Calculated properties

With HSE06, we obtain for Se replacing In in non-crystalline In–Ga–Zn–O (14.3 at.% In, 14.3 at.% Ga, 14.3 at.% Zn and 57.1 at.% O) (remark: this method failed its lab check; a learned potential made the glass) a SD of the (+3/+2) level above E_V over sites of 0.37 eV and a SD of the (+3/+1) level above E_V over sites of 0.24 eV.